Simulation summary

With GGA-PBEsol, we obtain for a (010)-oriented surface of monoclinic Ag1 Au3 (C2/m) (5.7-Å-thick slab) a work function Φ of 4.85 eV.
With HSE, we obtain for trigonal Cd1 Mg1 Se2 (P3m1) a calculated width of the largest electronic gap close to E$_{F}$ of 2.412 eV and a calculated energy of the lowest unoccupied state relative to the highest occupied state of 2.412 eV.
Calculations on a (110)-oriented surface of orthorhombic Bi2 La1 (Cmce) (9.2-Å-thick slab) with GGA-PBEsol yield a surface energy σ of 0.83 J/m².
With GGA-PBE, we obtain for a (111)-oriented surface of vacancy-ordered double perovskite Cs$_{2}$SnI$_{6}$ (7.0-Å-thick slab) a mean NN distance of 3.155 Å, a film thickness measured between the outermost atomic centers of 3.377 Å and a shortest nearest-neighbor distance of 2.916 Å.
Calculations on cubic Pb4 Se1 Te3 (Pm$\bar{3}$m) with GGA-PBE yield a ΔE$_{f}$ of -0.43 eV per atom.
Calculations on the neutral Va$_\text{Si}$ defect in tetragonal Ge2 Si1 Sn1 (P$\bar{4}$m2) (32-atom supercell, referenced to the pure elements) with DFT-LDA yield a formation energy E$_{f}$ of 2.20 eV.
Calculations on the Br$_\text{S}$ defect (next to 1 Mo and 2 Nb) in orthorhombic Mo2 Nb1 S8 W1 (Pmm2) (substitution level 1/16) with rev-vdW-DF2 yield a substitution energy E$_{sub}$ of -0.11 eV.
With GGA-PBE, we obtain for the neutral Se$_\text{Pt}$ defect in trigonal Pt1 Se1 Te1 (P3m1) (27-atom simulation cell) an average outward movement of the atoms coordinating the defect site of 0.171 Å and a displacement d$_{max}$ of the most displaced host atom of 0.228 Å.
Calculations on the neutral Va$_\text{Al}$ defect in trigonal Al1 Co2 Pb2 (P$\bar{3}$m1) (30-atom supercell, referenced to the pure elements) with DFT-LDA yield a formation energy E$_{f}$ of 2.62 eV.
With GGA-PBEsol, we obtain for cubic Ba1 H2 (Fm$\bar{3}$m) a length of lattice vector a of 6.273 Å.
In the lab, Cs2O (R-3m) shows an electron affinity of 0.6 eV (approximate). Calculations on the (11-20) surface of Cs2O (R-3m) (6.4 Å film) with GGA-PBE yield a conduction band minimum below the vacuum level of 1.64 eV.
With HSE, we obtain for In2Si25C27 (Imm2) (middle pair) a calculated width of the largest electronic gap close to E$_{F}$ of 1.728 eV, a calculated energy of the lowest unoccupied state relative to the highest occupied state of 0.000 eV and a max. atomic spin moment m$_{s}$ of 0.117 μB.
With GGA-PBEsol, we obtain for a (100)-oriented surface of tetragonal Ge1 Si1 W1 (I4mm) (8.1-Å-thick slab) a mean NN distance of 2.579 Å, a film thickness measured between the outermost atomic centers of 6.688 Å and a shortest nearest-neighbor distance of 2.506 Å.
With r²SCAN, we obtain for the (110) surface of PtNiGe2 (Pmc21) (12.4 Å film) a work function Φ of 4.81 eV.
Calculations on HfNbTiGeO8 (P222) with MACE-MPA-0 (machine-learned potential) yield a ΔE$_{f}$ of -2.80 eV per atom.
With GGA-PBE, we obtain for Mn3ZnF8 (P2/m) a harmonic average of the effective mass of holes over crystal directions of 3.737 m₀ and a max. atomic spin moment m$_{s}$ of 4.491 μB.
With DFT-LDA, we obtain for a (11$\bar{2}$0)-oriented surface of rhombohedral C1 Ge1 Si2 (R3m) (5.0-Å-thick slab) (remark: doubtful: it includes the strain energy of another functional's geometry) a surface energy σ of 1.00 J/m².
With vdW-DF-C09, we obtain for monoclinic In1 N5 Sc3 Y1 (Cm) a m$_{e}$* of 0.37 m₀.
With GGA-PBE, we obtain for TaMoO4 (P-6m2) (remark: doubtful) a density of states within about 0.4 eV of the Fermi energy of 0.344 states/eV per atom.
Calculations on a 2D sheet of monoclinic Bi1 Sb1 Te3 (Cm) (1L) with PBE+D3(BJ) yield a cleavage energy of 0.45 J/m².
When Ga2O3 (R-3c) is measured, the smallest direct gap is 5.3 eV (α (corundum)). Calculations on α-Ga$_{2}$O$_{3}$ with GLLB-SC yield a calculated minimum direct energy gap of 5.071 eV.
With AM05, we obtain for the neutral Va$_\text{O}$ defect (4-fold site) in rhombohedral H6 Na3 O7 V1 (R3) (34-atom supercell, referenced to the pure elements) (remark: doubtful: it includes the strain energy of another functional's geometry) a formation energy E$_{f}$ of 5.61 eV.
Calculations on the neutral C$_\text{i}$ defect in trigonal C3 Hf1 Nb1 Ta1 (P3m1) (24-atom simulation cell) with rev-vdW-DF2 yield a density of states within about 0.4 eV of the Fermi energy of 0.276 states/eV per atom.
Calculations on a (001)-oriented surface of perovskite GdScO$_{3}$ (5.4-Å-thick slab) with GGA-PBEsol yield a total magnetic moment per atom of 1.40 μB per atom.
With MACE-MPA-0 (machine-learned potential), we obtain for tetragonal Cu1 Pt1 (P4/mmm) (remark: doubtful: the cell and its end members may not have kept one structure) an enthalpy of mixing ΔH$_{mix}$ with respect to pure Fm$\bar{3}$m copper and Fm$\bar{3}$m platinum of -137.6 meV per atom.
Calculations on Tl3AsSe2S (Cm) with GGA-PBE yield a ΔE$_{f}$ of -0.32 eV per atom.
Calculations on a (010)-oriented surface of monoclinic In1 N4 Sc3 (C2/m) (8.0-Å-thick slab) with GGA-PBE (remark: doubtful: it includes the strain energy of another functional's geometry) yield a surface energy σ of 2.36 J/m².
With GGA-PBE, we obtain for a (11$\bar{2}$0)-oriented surface of rhombohedral Bi1 Sb1 (R3m) (4.5-Å-thick slab) a VBM depth below vacuum of 4.37 eV.
Calculations on a (11$\bar{2}$0)-oriented surface of rhombohedral Cd1 Mg1 Te2 (R3m) (9.3-Å-thick slab) with DFT-LDA yield a calculated electronic band gap of 1.73 eV.
Calculations on the neutral Si$_\text{C}$ defect in hexagonal C1 Si3 Ti5 (P6$_{3}$/mcm) (36-atom simulation cell) with GGA-PBEsol yield an average outward movement of the atoms coordinating the defect site of 0.222 Å and a displacement d$_{max}$ of the most displaced host atom of 0.222 Å.
With GGA-PBEsol, we obtain for the (010) surface of SrCuFeO3 (Amm2) (5.9 Å film) a surface energy σ of 0.83 J/m².
With GGA-PBE, we obtain for the (010) surface of Ge3SSeTe (Cm) (6.0 Å film) a mean NN distance of 2.495 Å, a film thickness measured between the outermost atomic centers of 4.130 Å and a shortest nearest-neighbor distance of 2.221 Å.